First-principles data

| compound | space group | system | measured | method | remark | surface energy [J/m2] |
|---|---|---|---|---|---|---|
| Pt2GeSi | Pmn21 | (100) surface, 7.2 Å film | - | PBE | doubtful: it includes the strain energy of another functional's geometry | 1.24 |
| zinc-blende CdSe | F-43m | (110) surface, 17.2 Å film | - | BLYP+D3(BJ) | - | 0.61 |
| Ti$_2$Pt$_2$AlAs | #31 | (100) facet, 3.9 Å slab | - | PET-OMAD-S (machine-learned potential) | - | 1.62 |
| Ga2PSb | P3m1 | (11-20) surface, 6.1 Å film | - | PBEsol | - | 0.53 |
| NbGeCSi | #156 | (11$\bar{2}$0) facet, 3.7 Å slab | - | PW91 | doubtful: it includes the strain energy of another functional's geometry | 1.17 |
| Ga$_2$Al$_2$GeO$_8$ | #12 | (001) facet, 22.9 Å slab | - | PBEsol | - | 1.55 |
| WMoGeSi3 | Amm2 | (010) surface, 9.2 Å film | - | PBE | - | 2.04 |
| InBAsBi | R3m | (11-20) surface, 8.3 Å film | - | r2SCAN | doubtful: it includes the strain energy of another functional's geometry | 0.45 |
| cubic indium mononitride | - | (110) facet, 14.3 Å slab | - | PBE | - | 1.27 |
| Heusler FeCo2Ge | Fm-3m | (110) surface, 4.0 Å film | - | PBE | doubtful: it includes the strain energy of another functional's geometry | 1.80 |
| PtInSn | #59 | (010) facet, 4.5 Å slab | - | MACE-MPA-0 (machine-learned potential) | - | 0.66 |
| zirconium(IV) oxide | #137 | (100) facet, 9.1 Å slab | ZrO2 (tetragonal, P42/nmc): mean surface energy = 0.9 J/m² (nanostructure, surface enthalpy, nanocrystalline samples, area from XRD crystallite size, oxide melt solution calorimetry) | r2SCAN+rVV10 | doubtful: it includes the strain energy of another functional's geometry | 1.85 |
| CoAg | #166 | (10$\bar{1}$0) facet, 4.6 Å slab | - | BLYP | doubtful: it includes the strain energy of another functional's geometry | 0.69 |
| ilmenite zinc tin trioxide | - | (0001) facet, 9.5 Å slab | - | WC | doubtful: it includes the strain energy of another functional's geometry | 0.63 |
| MnP-type platinum monogermanide | #62 | (001) facet, 6.1 Å slab | - | PET-MAD-S 1.6 (machine-learned potential) | - | 1.08 |
| HfNiSi2 | Pmn21 | (100) surface, 3.8 Å film | - | r2SCAN | doubtful: it includes the strain energy of another functional's geometry | 1.55 |